Calculated properties

[PET-OMat-S+D3(BJ) (machine-learned potential)] monoclinic ZrPtSSe3 [Pm], neutral Pt antisite on the Zr site (Pt_Zr), 24-atom cell, chemical potentials of the pure elements: energy of formation = 3.03 eV
[MACE-MPA-0 (machine-learned potential)] trigonal Ga6N2P3As [P3m1], neutral Ga monovacancy (V_Ga) (next to 3 N and 1 P), 48-atom cell, chemical potentials of the pure elements: energy of formation = 2.67 eV
[rVV10] monoclinic AlPSe3 [C2/m], neutral Se antisite on the P site (Se_P), 30-atom cell, chemical potentials of the pure elements: energy of formation = 0.74 eV
[HSE06] MnCoP6 [C2/m], neutral P interstitial, 32-atom cell, from the pure elements (remark: doubtful: it includes the strain energy of another functional's geometry): energy of formation = 1.72 eV
[HSE06] WMoSe2Te2, neutral W-on-Mo antisite in a sheet, 36-atom cell, from the pure elements: energy of formation = 0.53 eV
[optB88-vdW] tetragonal ordered RuGe0.125Si0.875 [P4/mmm], neutral Ge antisite on the Si site (Ge_Si) (site 1 of 5), 32-atom cell, chemical potentials of the pure elements (remark: doubtful: it includes the strain energy of another functional's geometry): energy of formation = 0.93 eV
[PET-OMat-S (machine-learned potential)] tetragonal Fe2AlGe [P4/mmm], neutral Fe antisite on the Al site (Fe_Al), 32-atom cell, chemical potentials of the pure elements: energy of formation = 0.57 eV
[PET-OMat-S (machine-learned potential)] monoclinic ordered In0.6Ga0.4P0.2As0.8 [Cm], neutral Ga antisite on the As site (Ga_As) (site 2 of 4), 30-atom cell, chemical potentials of the pure elements: energy of formation = 1.77 eV
[optPBE-vdW] tetragonal HfTiMoCu [P4mm], neutral Hf monovacancy (V_Hf), 32-atom cell, chemical potentials of the pure elements (remark: doubtful: it includes the strain energy of another functional's geometry): energy of formation = 2.95 eV
[vdW-DF-cx] hexagonal ruthenium triiodide [P63/mcm], neutral interstitial I (I_i), I-rich environment, 24 atoms per supercell (remark: doubtful: it includes the strain energy of another functional's geometry): energy of formation = 0.98 eV
[HSE06] trigonal Ba2Zn6Sn3 [P31m], neutral interstitial Zn (Zn_i), 33-atom cell, chemical potentials of the pure elements (remark: doubtful: it includes the strain energy of another functional's geometry): energy of formation = 0.49 eV
[r²SCAN] tetragonal ordered Hf0.5Zr0.5TiAs [I4mm], neutral Hf monovacancy (V_Hf), 30-atom cell, chemical potentials of the pure elements: energy of formation = 2.81 eV
[LDA] monoclinic SnGe5Te6 [Pm], neutral interstitial Te (Te_i), 24-atom cell, chemical potentials of the pure elements (remark: doubtful: it includes the strain energy of another functional's geometry): energy of formation = 1.46 eV
[r²SCAN] Y2Co2Ga [P4/mbm], neutral Co interstitial, 30-atom cell, from the pure elements: energy of formation = 1.17 eV
[r²SCAN] tetragonal SrZnSbF [P4/nmm], neutral interstitial Zn (Zn_i), 32-atom cell, chemical potentials of the pure elements: energy of formation = 2.49 eV
[r²SCAN] tetragonal TlCdF2Cl [P4mm], neutral Cd monovacancy (V_Cd), 30-atom cell, chemical potentials of the pure elements (remark: doubtful: it includes the strain energy of another functional's geometry): energy of formation = 3.98 eV
[r²SCAN] CaPt3B [P-31m], neutral Ca vacancy (14-fold site), 30-atom cell, from the pure elements: energy of formation = 1.31 eV
[r2SCAN+SOC] Zr5Pb3Te [P63/mcm], neutral Zr vacancy (8-fold site), 36-atom cell, from the pure elements (remark: doubtful: it includes the strain energy of another functional's geometry): energy of formation = 2.42 eV
[rev-vdW-DF2] Rb2Te5 [C2/m], neutral Rb vacancy, 28-atom cell, Rb-rich: energy of formation = 2.68 eV
[r2SCAN+rVV10] tetragonal Cu2MoTe4 [I-4], neutral Cu monovacancy (V_Cu), 35-atom cell, chemical potentials of the pure elements (remark: doubtful): energy of formation = 1.01 eV
[r2SCAN+rVV10] orthorhombic MoIr2Co [Cmcm], neutral Co antisite on the Ir site (Co_Ir), 32-atom cell, chemical potentials of the pure elements (remark: doubtful: it includes the strain energy of another functional's geometry): energy of formation = -0.41 eV
[SG4] Sr2Cu3Se2O2 [I4/mmm], neutral Cu vacancy (4-fold site), 36-atom cell, from the pure elements (remark: doubtful: it includes the strain energy of another functional's geometry): energy of formation = 0.64 eV
[GGA-PBEsol] triclinic Ag7Al [P-1], neutral interstitial Ag (Ag_i), Ag-rich environment, 24 atoms per supercell: energy of formation = 2.41 eV
[PET-OMAD-S (machine-learned potential)] orthorhombic Ti3Ga5 [Pmmm], neutral Ga antisite on the Ti site (Ga_Ti) (next to 10 Ga and 2 Ti), Ga-rich environment, 32 atoms per supercell: energy of formation = 0.53 eV